{"formula": "rhombohedral Ga3Ge2", "sg": "R-3m", "xc": "DFT-PBEsol", "lowest Γ-point phonon frequency excluding acoustic modes (imaginary reported as negative) [cm^-1]": 80.50}
{"formula": "cubic MoSrF6", "sg": "Fm-3m", "xc": "DFT (r2SCAN)", "remark": "doubtful: the run may have ended in a false, metastable or unconverged electronic or spin state", "lowest Γ-point phonon frequency excluding acoustic modes (imaginary reported as negative) [cm^-1]": -1009}
{"formula": "NbZr2TiN2", "sg": "Amm2", "xc": "PET-OMat-S (machine-learned potential)", "lowest Γ-point phonon frequency excluding acoustic modes (imaginary reported as negative) [cm^-1]": -79.85}
{"formula": "tetragonal Zn3HgTe4", "sg": "I-42m", "xc": "PET-OMAD-S+D3(BJ) (machine-learned potential)", "lowest Γ-point phonon frequency excluding acoustic modes (imaginary reported as negative) [cm^-1]": 31.64}
{"formula": "tetragonal Ni7Fe2Mn5", "sg": "P4/mmm", "xc": "DFT (r2SCAN)", "lowest Γ-point phonon frequency excluding acoustic modes (imaginary reported as negative) [cm^-1]": 44.78}
{"formula": "rhombohedral NbScSrBaO6", "sg": "R3", "xc": "MACE-MPA-0 (machine-learned potential)", "lowest Γ-point phonon frequency excluding acoustic modes (imaginary reported as negative) [cm^-1]": -50.18}
{"formula": "tetragonal Sn4Mn3PdY2", "sg": "P-4m2", "xc": "DFT-PBEsol", "lowest Γ-point phonon frequency excluding acoustic modes (imaginary reported as negative) [cm^-1]": 23.36}
{"formula": "rhombohedral Zn3Mg2SSe4", "sg": "R3m", "xc": "PET-MAD-S 1.6 (machine-learned potential)", "lowest Γ-point phonon frequency excluding acoustic modes (imaginary reported as negative) [cm^-1]": 37.34}
{"formula": "RbKLiP", "sg": "P21/m", "xc": "SevenNet-l3i5 (machine-learned potential)", "lowest Γ-point phonon frequency excluding acoustic modes (imaginary reported as negative) [cm^-1]": 53.11}
{"formula": "AgLi2LaBi2", "sg": "P-3m1", "xc": "DFT-PBEsol", "lowest Γ-point phonon frequency excluding acoustic modes (imaginary reported as negative) [cm^-1]": 39.39}
{"formula": "tetragonal HgNi2Sc3", "sg": "P4/mmm", "xc": "PET-OMat-S (machine-learned potential)", "lowest Γ-point phonon frequency excluding acoustic modes (imaginary reported as negative) [cm^-1]": 63.17}
{"formula": "orthorhombic Zn3Cd2MgTe6", "sg": "Pmm2", "xc": "DFT-PBEsol", "lowest Γ-point phonon frequency excluding acoustic modes (imaginary reported as negative) [cm^-1]": 27.57}
{"formula": "trigonal Al3Pt2", "sg": "P-3m1", "xc": "MEAM (force field)", "lowest Γ-point phonon frequency excluding acoustic modes (imaginary reported as negative) [cm^-1]": 141.2}
{"formula": "triclinic C4H5BrN2O", "sg": "P-1", "xc": "r2SCAN+D3(BJ)", "lowest Γ-point phonon frequency excluding acoustic modes (imaginary reported as negative) [cm^-1]": 33.37}
{"formula": "CrTe2", "case": "freestanding sheet", "xc": "DFT (r2SCAN)", "lowest Γ-point phonon frequency excluding acoustic modes (imaginary reported as negative) [cm^-1]": 94.90}
{"formula": "orthorhombic CO2", "sg": "Pnma", "case": "P = 2 GPa", "xc": "HSE06+D3", "lowest Γ-point phonon frequency excluding acoustic modes (imaginary reported as negative) [cm^-1]": 53.92}
{"formula": "cubic Ni2Y", "sg": "Fd-3m", "xc": "DFT-PBEsol", "lowest Γ-point phonon frequency excluding acoustic modes (imaginary reported as negative) [cm^-1]": 131.9}
{"formula": "monoclinic Cd2Sr3P4", "sg": "C2/m", "xc": "PET-MAD-S 1.6 (machine-learned potential)", "lowest Γ-point phonon frequency excluding acoustic modes (imaginary reported as negative) [cm^-1]": 75.89}
{"formula": "monoclinic C8H8N2O2", "sg": "C2/c", "xc": "rVV10", "lowest Γ-point phonon frequency excluding acoustic modes (imaginary reported as negative) [cm^-1]": 65.98}
{"formula": "orthorhombic ZnHg5Se5Te", "sg": "Pmm2", "xc": "SevenNet-l3i5 (machine-learned potential)", "lowest Γ-point phonon frequency excluding acoustic modes (imaginary reported as negative) [cm^-1]": 19.42}
{"formula": "tetragonal Sn2InAu2Ag", "sg": "P-4m2", "xc": "SevenNet-0 (machine-learned potential)", "lowest Γ-point phonon frequency excluding acoustic modes (imaginary reported as negative) [cm^-1]": 19.93}
{"formula": "CoRu2Ni", "sg": "P4/mmm", "xc": "PET-OMat-S (machine-learned potential)", "lowest Γ-point phonon frequency excluding acoustic modes (imaginary reported as negative) [cm^-1]": 123.5}
{"formula": "trigonal MnRu2", "sg": "P-3m1", "xc": "MACE-MPA-0 (machine-learned potential)", "remark": "not the ground state", "lowest Γ-point phonon frequency excluding acoustic modes (imaginary reported as negative) [cm^-1]": -131.6}
{"formula": "tetragonal Zn2Hg2SeTe3", "sg": "P-4m2", "xc": "MACE-MPA-0 (machine-learned potential)", "lowest Γ-point phonon frequency excluding acoustic modes (imaginary reported as negative) [cm^-1]": 21.95}